With DD-PBE0 on HSE06 geometries, we obtain for vanadium substituting for Si in Si2N2O (Cmc21) (charge 0, spin 1/2, about C1 symmetry, nucleus: Si with 1 O at 1.62 Å and 3 N at 1.71 to 1.73 Å, 2.97 Å from the atom with the most spin) (remark: the isotropic part lacks core polarization) an isotropic ²⁹Si hyperfine coupling a of -14.5 MHz and an axial ²⁹Si hyperfine coupling b (A∥ = a + 2b) of -1.23 MHz.
With DD-PBE0 on HSE06 geometries, we obtain for Sc on Si's site next to a vacancy of C in 4H-SiC (P63mc) (4H polytype, charge 0, spin 1/2, on the hexagonal site of C and the quasi-cubic site of Si, about Cs symmetry, nucleus: Si with 4 C at 1.88 to 1.89 Å, 3.01 Å from the atom with the most spin, mean of 2 alike) (remark: the isotropic part lacks core polarization) an isotropic ²⁹Si hyperfine coupling a of -15.8 MHz and an axial ²⁹Si hyperfine coupling b (A∥ = a + 2b) of -1.76 MHz.
With DD-PBE0 on HSE06 geometries, we obtain for Mn substituting for Si in zinc-blende SiGe (an ordered alloy, charge +1, spin 1, about Td symmetry, nucleus: Si with 4 Ge at 2.40 Å, 5.55 Å from the atom with the most spin, mean of 6 alike) (remark: may be spin-contaminated; the isotropic part lacks core polarization) an isotropic ²⁹Si hyperfine coupling a of -0.59 MHz and an axial ²⁹Si hyperfine coupling b (A∥ = a + 2b) of -0.25 MHz.
Calculations on Ge on Si's site next to S on Si's site in diamond cubic Si (Fd-3m) (charge +1, spin 1/2, about C3v symmetry, nucleus: Si with 4 Si at 2.35 to 2.36 Å, 3.87 Å from the atom with the most spin, mean of 6 alike) with hybrid DFT (HSE06) (remark: the isotropic part lacks core polarization) yield an isotropic ²⁹Si hyperfine coupling a of -6.32 MHz and an axial ²⁹Si hyperfine coupling b (A∥ = a + 2b) of -0.52 MHz.
Calculations on a Sn–Al defect pair (Sn_Si–Al_Si) in alpha-quartz SiO2 (P3221) (charge 0, spin 1/2, about C1 symmetry, nucleus: Si with 4 O at 1.60 to 1.62 Å, 4.62 Å from the atom with the most spin) with hybrid DFT (HSE06) (remark: HSE06, which gave the structure, may spread the hole too far; the isotropic part lacks core polarization) yield an isotropic ²⁹Si hyperfine coupling a of 0.66 MHz and an axial ²⁹Si hyperfine coupling b (A∥ = a + 2b) of -0.11 MHz.
Calculations on a Hf–C defect pair (Hf_Si–C_Si) in β-Si3N4 (P63/m) (charge -3, spin 1/2, about C1 symmetry, nucleus: Si with 4 N at 1.77 to 1.91 Å and 1 C at 1.93 Å, 1.93 Å from the atom with the most spin) with r2SCAN on HSE06 geometries (remark: the isotropic part lacks core polarization) yield an isotropic ²⁹Si hyperfine coupling a of 19.7 MHz and an axial ²⁹Si hyperfine coupling b (A∥ = a + 2b) of 1.53 MHz.